Calculated properties

PBEsol gives SnGe2SeTe2 [P3m1] a theoretical direct band gap of 0.301 eV.

HSE06@PBE predicts that a sheet of Ge2NCl has a theoretical Eg of 1.17 eV.

PBEsol gives LaTaO2Se2 [R-3m] (on the lattice of LaTaO2S2) an avg. NN distance rNN of 2.386 angstrom and a mean bond length between the Se site and its 7 nearest neighbours of 2.862 angstrom.

PBE gives BaSrTi2O6 [R3m, #160] a unit cell dimension a of 5.660 angstrom, a unit cell dimension c of 13.94 angstrom, a ρ_calc of 5.365 g/cc and an avg. NN distance rNN of 2.058 angstrom.